First-principles data

Compound & Symmetry & System & Theory & Remark & Result \\
\hline
HCHO* → HCO* + H* on Ru(0001) precovered with 1.3 cod nm⁻² & - & 1.59 nm² cell, cod: 1,5-cyclooctadiene & RPBE//rev-vdW-DF2 & any barrier to entering the layer is left out & saddle-point energy with respect to the gaseous reactant -0.37 eV \\
β-Ga$_{2}$O$_{3}$ & C2/m & nearest-neighbor C$_\text{O}$–V$_\text{O}$ pair, on O bonded to 3 Ga at 1.91 Å on average and O bonded to 4 Ga at 2.01 Å on average, magnetization 1 μB per cell at charge +1 and 0 μB per cell at charge 0, not the lowest-energy form at charge 0 & r²SCAN & one charge is never the lowest (negative U); a lower electronic state was found; such energies were too low in their lab check & optical ionization energy (vertical) for electron detrapping from charge 0 1.55 eV \\
α-cristobalite SiO2(101) with 4.9 single silanols per nm² & - & band of the Si-O stretch of O bonded to Ga and Si (mixed with the Ga-O stretch of O bonded to Ga and Si; one mode per cell) at the reacting site after the step Ga-O-H* + HfCl4 → Ga-O-HfCl3* + HCl (earlier: GaMe3 binds at O-H and loses Me as CH4, then H2O replaces the grafted group's Me with OH, releasing CH4 (twice)), 1.6 nm² cell & rev-vdW-DF2 & such values missed their lab check in r2SCAN+rVV10; the product may have lower forms & band position (harmonic approximation) 1055 cm^-1 \\
zero-bias MIM junction of FE HfO$_{2}$(111) (Pca2_1) with Ru(0001) on both sides & - & 6 cation planes thick, hcp Ru strained to fit the film, abrupt single-domain model, polarization counted from cubic fluorite, with 1 O removed for each outermost cation at its top interface, polarized toward the top interface, at the interface that the polarization points away from & r²SCAN+rVV10 & not checked against measurements & interplanar distance from the film's interfacial cation layer to the nearest electrode plane 2.88 Å; buckling Δz of the first electrode plane 0.13 Å; area-normalized Bader charge of the adjacent half-electrode 1.06 e/nm²; avg. Bader charge, outermost film O -1.24 e; max. height of film O above the film's terminating cation layer 0.96 Å \\
CdTe & - & Ru$_\text{Cd}$, total magnetic moment 4 μB for q = 0 and 3 μB for q = -1 & r²SCAN & - & configuration coordinate displacement ΔQ for the 0/-1 transition 2.19 amu^½ Å; largest single-atom relaxation between charge states 0 and -1 0.05 Å \\
tetragonal rutile SnO$_{2}$ & - & N$_\text{O}$, M$_{tot}$ = 1 μ_B at q = +4, M$_{tot}$ = 2 μ_B at q = +3, metastable state at q = +3 & DD-r²SCAN & it has rearranged away from the named sites; the same atoms are lower as another defect; one charge is never the lowest (negative U); such values missed their lab check & ΔE$_{rel}$ at q = +4, initial geometry q = +3 1.09 eV; S (q = +4, from the q = +3 geometry) 36; effective phonon energy ħΩ in charge state +4, along the +4/+3 configuration coordinate 25 meV; effective phonon energy ħΩ in charge state +3, along the +4/+3 configuration coordinate 22 meV; emission FWHM at 0 K for hole capture in charge state +3 0.51 eV \\
gas-phase dissociation LaH(NEtMe)2 → LaH(NEtMe) + NEtMe & - & - & B2GP-PLYP-D3(BJ)//ωB97X-D3(BJ) & not checked against measurements & bond dissociation energy at 0 K 3.58 eV \\
gaseous SnH3(SiMe3) & - & name: trihydrido(trimethylsilyl)tin & binary-encounter-Bethe (BEB) theory on Hartree-Fock orbitals with an ωB97M-V threshold & this method missed its lab check & peak electron-impact total ionization cross section (TICS) 17.1 Å² \\